DFT results

m-HfO2, Sc(Hf)-Sc(Hf), most stable configuration of each charge state
functional: r2SCAN meta-GGA
remark: not checked against measurements
relaxation volume of the defect with charge 0: 0.4 Å³
dE_f/dε for biaxial strain in the (001) plane, tension positive, q = 0: -31 meV/%
strain derivative of the defect formation energy under uniaxial tension along [100], charge state 0: -33 meV/%

amorphous multicomponent oxide with In, Ga and Zn cations in a mole ratio of 3:2:1, Ga atom (bonded to 4 O; to 5 O without the defect; 3.92 Å from the defect) at an O vacancy with one H 6.8 Å away (charge +1; as H on metal; the missing O was bonded to 2 In, 1 Ga and 1 Zn; the metals nearest to the vacant site are Zn at 1.9 Å, In at 1.9 Å, Ga at 2.3 Å, In at 2.5 Å and In at 3.4 Å)
functional: HSE06 on r²SCAN geometries
remark: such values missed their lab check; a learned potential made the glass; includes a lasting rearrangement of the glass
C_Q(⁷¹Ga): -11.0 MHz